Calculated properties

LAK on r²SCAN geometries run on a-GaZnO (Ga:Zn = 1:1), Ga atom (bonded to 5 O; 2.95 Å from the defect) at an O vacancy holding one H (charge -1; as H on metal; the missing O was bonded to 2 Ga and 2 Zn; nearest metals Ga at 1.3 Å, Zn at 1.8 Å, Zn at 2.1 Å, Zn at 3.2 Å and Zn at 3.4 Å) (remark: such values missed their lab check; a learned potential made the glass; metals trap two of the electrons, and in HSE06 such forms are almost never as stable as charge +1) finished: NQCC C_Q for Ga-71 = 21.1 MHz
transition-state theory on rev-vdW-DF2//r²SCAN+rVV10 (no better than guessing on published processes) run on bare Cu(111) versus amorphous Si2N2O with 1.7 NH2, 3.4 OH and 3.4 NH per nm², initial uptake of HfCl4 after the inhibitor (dimethylamino)trimethylsilane (100 Pa; a full layer wherever it stays), precursor at 10 Pa (remark: this method missed its lab check on sticking probabilities; first steps on ideal surfaces, not a film's selectivity; one patch of a glass that a learned potential made; the limits are for a further step that takes 1 s or no time; the slab has a lower form; this approach missed its lab check on selectivity; uptake on Si2N2O may be too low) finished: lower bound on log10 of the ratio of uptake rates, Cu(111) to Si2N2O, at 150 °C = 16.3, lower bound on log10 of the ratio of uptake rates, Cu(111) to Si2N2O, at 250 °C = 11.2, lower bound on log10 of the ratio of uptake rates, Cu(111) to Si2N2O, at 350 °C = 7.7, upper bound on log10 of the uptake-rate ratio, Cu(111) to Si2N2O, at 150 °C = 25.1, upper bound on log10 of the uptake-rate ratio, Cu(111) to Si2N2O, at 250 °C = 21.3, upper bound on log10 of the uptake-rate ratio, Cu(111) to Si2N2O, at 350 °C = 18.7
transition-state theory on rev-vdW-DF2//r²SCAN+rVV10 run on clean TiN(100), 1-hexene adsorbed, 1.16 nm² cell, gas at 10 Pa (remark: not checked against measurements; crowded by its periodic images) finished: common logarithm of the fraction of sites occupied by the intact molecule at equilibrium at 250 °C, disregarding reactions = -7.3
transition-state theory on r²SCAN+rVV10 run on a-HfO2 (6.7 OH/nm²), HfCl4 adsorbed on a full inhibitor layer of trimethoxy(phenyl)silane (bound by SiPh(OMe)3 + H* → SiC8H11O2* + CH4O; 2.5 per nm²), 1.19 nm² cell, gas at 10 Pa (remark: not checked against measurements; one patch of a glass that a learned potential made; with estimated vibrations) finished: common logarithm of the fraction of sites occupied by the intact molecule at equilibrium at 250 °C, disregarding reactions = -5.4
harmonic transition-state theory on rev-vdW-DF2 run on surface reaction AlH(CH3)2* + TiBr4* → AlH(CH3)2Br* + TiBr3* on the Al-terminated γ-TiAl(110) surface (remark: this method missed its lab check on barriers; a bond is so stretched that an adsorbate may be little more than its pieces; the barrier may be too low, as DFT didn't follow the whole path) finished: log10(k_rev/s⁻¹) at 300 °C, per site at unit coverages = 2.3
DFT-HSE06 run on vacant O site in amorphous In–Zn oxide (In:Zn = 1:5), 150-atom sample no. 2, Fermi level at the conduction band minimum, against ½O2 (remark: a learned potential made the glass; not checked against measurements; a lower path may be missing) finished: combined formation (lowest) and long-range migration energy, E_f + Eb, in the +2 charge state = 3.19 eV
DFT-r2SCAN run on amorphous In-Ga-Zn oxide (In:Ga:Zn = 1:1:4), Zn atom (bonded to 5 O; to 4 O without the defect; 3.66 Å from the defect) at an O vacancy holding one H (charge -1; as H on metal; the missing O was bonded to 1 Ga and 3 Zn; nearest metals Ga at 1.7 Å, Zn at 2.0 Å, Zn at 2.5 Å, Zn at 2.6 Å and Zn at 3.3 Å) (remark: not checked against measurements; a learned potential made the glass; it may ionize in a larger cell; metals trap two of the electrons, and in HSE06 such forms are almost never as stable as charge +1; includes a lasting rearrangement of the glass; without the cell's charged background, about 0.2 eV higher per unit of positive charge; with the core hole its sign may differ) finished: ΔEB(Zn 1s, initial state) with respect to the pristine-film Zn average = 0.18 eV, initial-state Zn 1s core-level binding energy shift relative to the same atom in the defect-free structure = -0.23 eV
r²SCAN+rVV10 run on amorphous Al2O3 with 7.2 OH per nm², reaction O-H* + MoO2Br2 → O-MoO2Br* + HBr at a full inhibitor layer of bis(dimethylamino)dimethylsilane (bound by SiMe2(NMe2)2 + H* → SiC4H12N* + C2H7N; 1.8 per nm²), 1.11 nm² cell (remark: an unconfirmed saddle; one patch of a glass that a learned potential made; the slab has a lower form) finished: dTS(H–Br), reacting atoms = 1.43 Å, dTS(Mo–O), reacting atoms = 1.83 Å, dTS(O–H), reacting atoms = 2.15 Å, dTS(Mo–Br), reacting atoms = 3.85 Å
DFT-HSE06 run on TiO2 (rutile) (401)[010] STGB (remark: not checked against measurements; may depend on the cell's size; a lower structure may exist; the cut leaves faces that lie above the crystal's plain ones; the boundary is a wide layer) finished: work of separation = 1.15 J/m^2
B2GP-PLYP-D3(BJ)//ωB97X-D3(BJ) run on gaseous MnO2, name: manganese dioxide (remark: not checked against measurements; the double hybrid and the other functionals disagree) finished: E(neutral) − E(anion) at the anion's equilibrium geometry = 3.66 eV
DFT-r2SCAN run on amorphous Ta36Si14N50 with one added Al atom, relaxed from the largest voids, mean over sites (remark: this method missed its lab check; a learned potential made the glass; the glass settled further at some sites; single hops understate the barrier to diffusion) finished: Em of the easiest single hop = 1.50 eV, saddle-point solution energy of the lowest-barrier hop vs. bulk Al = 0.89 eV
scalar-relativistic r²SCAN run on single gas-phase pair of neutral Re and Pb atoms, lowest electronic state found finished: energy of the HOMO with the atoms 1 Å apart = -5.73 eV, energy of the HOMO with the atoms 1.1 Å apart = -5.76 eV, energy of the HOMO with the atoms 1.2 Å apart = -5.61 eV, energy of the HOMO with the atoms 1.3 Å apart = -5.42 eV, energy of the HOMO with the atoms 1.4 Å apart = -4.94 eV, energy of the HOMO with the atoms 1.5 Å apart = -4.77 eV